{"compound": "a-InGaZnO4 (low density, 4.75 g/cc)", "system": "Ga atom (bonded to 4 O at 1.81 to 1.90 Å), no defects, quench #5", "method": "LAK on r2SCAN geometries", "remark": "such values missed their lab check; a learned potential made the glass", "gallium-71 quadrupolar coupling C_Q [MHz]": 18.7}